Within PBE0, SrPbTa2O7 (space group #5) (remark: doubtful: it includes the strain energy of another functional's geometry) is found to have an energy of mixing from Sr2Ta2O7 and Pb2Ta2O7 in the C2/m structure of -3.022 meV/atom.

Within PET-OMat-S (machine-learned potential), a sheet of Ta2Te3 (space group P21/m) (1 layer) (remark: doubtful: it includes the strain energy of another functional's geometry) is found to have a formation energy of -0.3 eV/atom.

Within MACE-MPA-0 (machine-learned potential), Sc2Ni2Pd2ZnCd (space group #115) is found to have a volume of 16 Å³/atom.

Within AM05, Sc2Mn2CoAl (space group #12) (remark: doubtful: it includes the strain energy of another functional's geometry) is found to have an energy of mixing from Sc2Mn3Al and Sc2Co3Al in the R-3m structure of 16.40 meV/atom.

SrMn2Ge2 (space group #139) was studied in GGA-PBEsol (remark: doubtful: it relaxed to a cell whose proportions differ from the given one's by over 8%), where its density of states within about 0.4 eV of the Fermi level equals 0.603 states/eV per atom, its spin polarisation near the Fermi level equals -33.84 % and its largest spin moment on one atom equals 2.206 μB.

Within rev-vdW-DF2, the (001) surface of SiSn (space group Fmmm) (16.4 Å film, hydrogen-capped) (remark: doubtful: it includes the strain energy of another functional's geometry) is found to have a surface energy relative to the bulk and H2 molecules of 0.882 J/m².

A (110) film of TiTa2Ru4Al (about 9 Å thick, with Ga for the outermost Al) was studied in LDA, where its calculated band gap equals 0.0 eV.

Substitutional S on the Br site in Sr4BiTe2Br (space group #139) (1 of 4 replaced) was studied in HSE (remark: doubtful: the run may have ended in a false, metastable or unconverged electronic or spin state), where its calculated widest gap near the Fermi level equals 1.645 eV and its calculated gap between filled and empty levels equals 0.000 eV.

Within HSE, the (11-20) face of Nb3TiC2Ge2 (space group #156) (film 7.9 angstroms in thickness) is found to have a density of states within about 0.2 eV of the Fermi level of 0.378 states/eV per atom.

Within HSE, substitutional Ga on the Si site in ordered Sn0.25Ge0.625Si0.125 (space group #25) (1 of 4 replaced) is found to have a calculated gap between filled and empty levels of 0.000 eV.

The (11-20) face of SrCu2Se2 (space group #164) (film 8.2 angstroms in thickness) was studied in MACE-MPA-0 (machine-learned potential), where its surface energy equals 0.4 J/m2.

Within HSE, Ca4AuAgN2 (space group #6) is found to have a calculated gap between filled and empty levels of 0.000 eV.

A thin (100)-oriented layer of Ca3Mg2Al7 (around 14 Å in thickness, indices relative to the ordered structure's axes) was studied in r²SCAN (remark: doubtful: a label or description may not fit the structure that was computed), where its work function equals 3.4 eV.

Within HSE, the (110) face of TiTaWAl (space group #99) (film 6.9 angstroms in thickness) is found to have a calculated band gap of 0.0 eV.

Ba4Pt4In2SnPbGe8 (space group #107) was studied in BEEF-vdW, where its calculated band gap equals 0.0 eV.

Within LDA, a neutral Nb self-interstitial in LaNbSi3 (space group #194) (30 atoms/cell) is found to have a density of states within about 0.4 eV of the Fermi level of 0.440 states/eV per atom.

Within HSE, substitutional Pb on the Ga site in Ta10Ga6C (space group #162) (1 of 12 replaced) is found to have a density of states within about 0.4 eV of the Fermi level of 0.344 states/eV per atom.

Within rVV10, tetragonal antiperovskite Li2HOCl (remark: doubtful) is found to have a hole mass (harmonic mean over directions) of 1.605 m_e.

Within HSE, the (11-20) surface of Pt2CuIn4 (space group R-3m) (10.7 Å film) (remark: doubtful: it includes the strain energy of another functional's geometry) is found to have a surface energy of 0.9 J/m2.

Nb3WMo2 (space group #65) was studied in HSE, where its density of states within about 0.4 eV of the Fermi level equals 0.602 states/eV per atom.

Within LDA, neutral interstitial H in CaF2 (space group #189) (27 atoms/cell) is found to have a net spin moment of the cell of 1 μB and a largest spin moment on one atom of 0.502 μB.

HgGa4As4S (space group #160) was studied in HLE17, where its mean electron effective mass equals 0.03 m_e.

Within AM05, a neutral Pt-site vacancy in BaPtN (space group #131) (24 atoms/cell) is found to have a density of states within about 0.4 eV of the Fermi level of 0.450 states/eV per atom.

Within GGA-PBEsol, the (11-20) face of CsGeBiBr6 (space group #149) (film 7.3 angstroms in thickness) is found to have a mean distance to the nearest neighbour of 2.776 Å, a distance between the film's outermost nuclei of 6.463 Å and a shortest distance between two atoms of 2.546 Å.